Within r²SCAN, MoHfSi in P-62m is found to have a shear modulus of 102 GPa and a Young's modulus of 259 GPa.
Within a hydrogen-like model (on r²SCAN+rVV10's band mass), a sodium interstitial defect in Bi2Sr2Se5 in P-3m1 (remark: a hydrogen-like estimate) is found to have a defect's donor level, below the conduction-band bottom of 0.01 eV and a defect's deepest level, from the nearer band edge of 0.01 eV.
Within r²SCAN, AlZn3Ti4 in Pmmm is found to have a net magnetic moment of 0.00 μB per atom.
GeSi2Se6 in C2/c was studied in r²SCAN+rVV10, where its density equals 4.28 g/cm³, its energy above competing phases equals 54 meV/atom and its cohesive energy equals 3.70 eV/atom.